First-principles data

Q: What does rev-vdW-DF2 give for the reaction Mo(N(CH3)2)4* → Mo(N(CH3)2)3* + N(CH3)2* on Mo(110) precovered with 1.7 N(CH3)2 per nm² (1.75 nm² cell) (remark: this method missed its lab check on clean surfaces' barriers)?
A: The activation barrier from the adsorbed reactant is 0.07 eV, the energy of the transition state relative to the gas-phase reactant is -3.56 eV and the energy of the transition state less that on the clean surface, both relative to the gas is 0.40 eV.

Q: What does RPBE//rev-vdW-DF2 give for decomposition of adsorbed AlH(CH$_3$)$_2$I to adsorbed AlH(CH$_3$)I and adsorbed CH$_3$ on Al-terminated θ-CuAl$_2$(001)?
A: The activation barrier from the adsorbed reactant is 0.73 eV.

Task: estimate the rev-vdW-DF2 result for the reaction CH3C(O)O* → CH3CO* + O* on Rh(111) (remark: this method missed its lab check).
Answer: activation barrier from the adsorbed reactant 1.09 eV

Q: What does rev-vdW-DF2 give for the surface reaction Mo(NH$_3$)F$_6$(ads) → Mo(NH$_2$)F$_6$(ads) + H(ads) on the Mo/N-terminated (001) plane of β-Mo$_2$N (remark: this method missed its lab check; the barrier may be too low, as DFT didn't follow the whole path)?
A: The activation barrier from the adsorbed reactant is 1.77 eV.

Task: estimate the r2SCAN+rVV10//rev-vdW-DF2 result for SiH$_2$OH* dissociation to SiHOH* + H* at the (0001) surface of ruthenium (remark: the same calculation in rev-vdW-DF2 missed its lab check; a bond is so stretched that an adsorbate may be little more than its pieces).
Answer: activation barrier from the adsorbed reactant 0.01 eV

Q: What does rev-vdW-DF2 give for the reaction ZrCpCl2* → ZrCpCl* + Cl* on Si-terminated ZrSi2(021) (axes c < a < b) (remark: this method missed its lab check)?
A: The activation barrier from the adsorbed reactant is 0.78 eV.

Q: What does optB88-vdW//rev-vdW-DF2 give for the reaction SiClCH3* → CH3* + SiCl* on Cu(111) (remark: the same calculation in rev-vdW-DF2 missed its lab check)?
A: The activation barrier from the adsorbed reactant is 1.26 eV.

Task: estimate the r2SCAN+rVV10//rev-vdW-DF2 result for the reaction W((CH3)3CN)2(N(CH3)2)2* → W((CH3)3CN)2(CH3NCH2)(N(CH3)2)* + H* on Si-terminated tetragonal WSi2(112) (remark: the same calculation in rev-vdW-DF2 missed its lab check).
Answer: activation barrier from the adsorbed reactant 1.96 eV and energy of the transition state relative to the gas-phase reactant -1.26 eV

Q: What does optB88-vdW//rev-vdW-DF2 give for Si$_2$H$_6$(ads) → SiH$_3$SiH$_2$(ads) + H(ads) on Ir(111) at a Si precoverage of 7.8 nm⁻² (1.03 nm² cell) (remark: the same calculation in rev-vdW-DF2 missed its lab check on clean surfaces' barriers)?
A: The activation barrier from the adsorbed reactant is 0.37 eV, the reverse activation barrier from the separately adsorbed products is 1.39 eV and the energy of the transition state relative to the gas-phase reactant is -0.05 eV.

Task: estimate the r2SCAN+rVV10//rev-vdW-DF2 result for the reaction CH3OH* → CH3O* + H* on Al/Ir-terminated IrAl(110) (remark: the same calculation in rev-vdW-DF2 missed its lab check).
Answer: activation barrier from the adsorbed reactant 0.52 eV and energy of the transition state relative to the gas-phase reactant -0.34 eV

Task: estimate the optB88-vdW//rev-vdW-DF2 result for SiH$_3$Br* dissociation to SiH$_2$Br* + H* at the (110) surface of tungsten (remark: the same calculation in rev-vdW-DF2 missed its lab check; it probably has a faster way to split).
Answer: activation barrier from the adsorbed reactant 0.02 eV and energy of the transition state relative to the gas-phase reactant -2.54 eV

Task: estimate the RPBE//rev-vdW-DF2 result for Ni–CO bond cleavage in adsorbed Ni(CO), giving Ni* + CO*, on Ni/Si-terminated NiSi(111).
Answer: activation barrier from the adsorbed reactant 1.40 eV

Task: estimate the r2SCAN+rVV10//rev-vdW-DF2 result for the elementary step SiBr$_2$I$_2$* + * → SiBrI$_2$* + Br* on TaSi$_2$(10$\bar{1}$2) with Si termination (remark: the same calculation in rev-vdW-DF2 missed its lab check; the path may rise further; only an estimate, as no saddle converged; further bonds break past the saddle).
Answer: activation barrier from the adsorbed reactant 0.36 eV and energy of the transition state relative to the gas-phase reactant -0.29 eV

Q: What does rev-vdW-DF2 give for the SiF$_2$CH$_3$* ⟶ CH$_3$* + SiF$_2$* dissociation on the mixed Ru/Si-terminated (110) facet of RuSi (CsCl type) (remark: this method missed its lab check)?
A: The activation barrier from the adsorbed reactant is 0.98 eV.

Task: estimate the rev-vdW-DF2 result for *CH$_2$OH → *HCHO + *H on the Co/Si-terminated CoSi$_2$(110) facet (remark: this method missed its lab check).
Answer: activation barrier from the adsorbed reactant 0.38 eV

Q: What does r2SCAN+rVV10//rev-vdW-DF2 give for dissociation of I from adsorbed SiIOC(CH$_3$)(CHC(CH$_3$)(O)), leaving SiOC(CH$_3$)(CHC(CH$_3$)(O))* with I* also adsorbed, on the Si-terminated (111) facet of NiSi$_2$ (remark: the same calculation in rev-vdW-DF2 missed its lab check; close to its periodic image, so may depend on the cell's size)?
A: The activation barrier from the adsorbed reactant is 0.32 eV.